Computed values

Task: estimate the PBEsol result for a Zn dopant on a Ge site in quartz-type GeO₂ (1 in 9).
Answer: M_tot per cell 2 μB and largest atomic spin magnetic moment 0.372 μB

Task: estimate the LDA result for a Cr dopant on a Sn site in rock salt SnTe (#225) (1 in 16).
Answer: M_tot per cell 4 μB and largest atomic spin magnetic moment 4.099 μB

Task: estimate the r²SCAN result for a Ti dopant on an Al site (site 1 of 2) in Al₂In₄P₅As (#25) (1 in 4) (remark: doubtful).
Answer: M_tot per cell 1.001 μB

Q: What does LDA give for a neutral Sr vacancy in Li2SrAsH (Cmcm) (40-atom cell) (remark: doubtful)?
A: The M_tot per cell is 0.096 μB.